[PBE0-D3(BJ)//ωB97X-D3(BJ)] gaseous IrH2Cl3 (remark: a species has a lower, rearranged form; strong spin-orbit coupling is left out): spin-state energy of the triplet with respect to the singlet = 16.3 kJ/mol
[ωB97M-V//ωB97X-D3(BJ)] gaseous IrH(acac)Cl, acac: acetylacetonate: spin-state energy of the triplet with respect to the singlet = 31.7 kJ/mol
[PBE0-D3(BJ)] gaseous HfH2: S–T gap (positive when the singlet is lower) = 13.6 kJ/mol
[r²SCAN-D4//PBE0-D3(BJ)] gaseous Ru(CO)3: S–T gap (positive when the singlet is lower) = 33.7 kJ/mol
[r²SCAN-D4//PBE0-D3(BJ)] gaseous TaEt3 (remark: a ground state's spin is unsure): S–T gap (positive when the singlet is lower) = -1.9 kJ/mol
[r²SCAN-D4//ωB97X-D3(BJ)] gaseous RhCl3 (remark: a ground state's spin is unsure): spin-state energy of the triplet with respect to the singlet = -22.6 kJ/mol, energy of the quintet relative to the singlet = -10.9 kJ/mol
[ωB97M-V//ωB97X-D3(BJ)] gaseous Cu(NH2)2Cl (remark: spin-contaminated): spin-state energy of the triplet with respect to the singlet = 12.4 kJ/mol
[PBE0-D3(BJ)//ωB97X-D3(BJ)] gaseous CoH(NH2)(CO)2(NO) (remark: spin-contaminated; a species has a lower, rearranged form): spin-state energy of the triplet with respect to the singlet = 35.5 kJ/mol
[r²SCAN-D4//ωB97X-D3(BJ)] gaseous Ru(CH3O)Cl3 (remark: a ground state's spin is unsure): spin-state energy of the triplet with respect to the singlet = 8.6 kJ/mol, energy of the quintet relative to the singlet = -6.6 kJ/mol
[ωB97M-V//ωB97X-D3(BJ)] gaseous NiH(OH)Cl2 (remark: spin-contaminated; a species has a lower, rearranged form): spin-state energy of the triplet with respect to the singlet = 1.8 kJ/mol
[ωB97M-V//ωB97X-D3(BJ)] gaseous Mo(OSiH2OSiH2OH)(N(CH3)2)3: spin-state energy of the triplet with respect to the singlet = 21.9 kJ/mol
[PBE0-D3(BJ)//ωB97X-D3(BJ)] gaseous Mo(CH2CHCH2)Cp(CO): spin-state energy of the triplet with respect to the singlet = 11.0 kJ/mol
[r²SCAN-D4//ωB97X-D3(BJ)] gaseous Mo(N(SiH3)2)(N(CH3)2)3: spin-state energy of the triplet with respect to the singlet = 23.8 kJ/mol
[PW6B95-D3(BJ)//ωB97X-D3(BJ)] gaseous IrH(SiH3)Cl3 (remark: a ground state's spin is unsure; a species has a lower, rearranged form; strong spin-orbit coupling is left out): spin-state energy of the triplet with respect to the singlet = 2.3 kJ/mol
[ωB97M-V//ωB97X-D3(BJ)] gaseous WH2(HCOO)Cp: spin-state energy of the triplet with respect to the singlet = 16.1 kJ/mol
[r²SCAN-D4//ωB97X-D3(BJ)] gaseous IrH(acac)(NH2), acac: acetylacetonate: spin-state energy of the triplet with respect to the singlet = 23.9 kJ/mol
[PBE0-D3(BJ)//ωB97X-D3(BJ)] gaseous Ni(SiHCl2)Cp (remark: a ground state's spin is unsure): spin-state energy of the triplet with respect to the singlet = -2.3 kJ/mol
[PW6B95-D3(BJ)//ωB97X-D3(BJ)] gaseous Ni(SiH2Cl)Cl (remark: a species has a lower, rearranged form): spin-state energy of the triplet with respect to the singlet = 23.4 kJ/mol
[PBE0-D3(BJ)//ωB97X-D3(BJ)] gaseous IrH(CH3O)(acac), acac: acetylacetonate: spin-state energy of the triplet with respect to the singlet = 9.1 kJ/mol
[PBE0-D3(BJ)] gaseous As(NMe2) (remark: a ground state's spin is unsure): S–T gap (positive when the singlet is lower) = -4.0 kJ/mol
[r²SCAN-D4//PBE0-D3(BJ)] gaseous CoCl(CO)4 (remark: a ground state's spin is unsure): S–T gap (positive when the singlet is lower) = 79.0 kJ/mol
[PW6B95-D3(BJ)//ωB97X-D3(BJ)] gaseous Rh(acac)(CO), acac: acetylacetonate: spin-state energy of the triplet with respect to the singlet = 41.9 kJ/mol
[r²SCAN-D4//PBE0-D3(BJ)] gaseous YI: S–T gap (positive when the singlet is lower) = 18.8 kJ/mol
[PBE0-D3(BJ)//ωB97X-D3(BJ)] gaseous RuO2(NH2O)(OH): spin-state energy of the triplet with respect to the singlet = 28.8 kJ/mol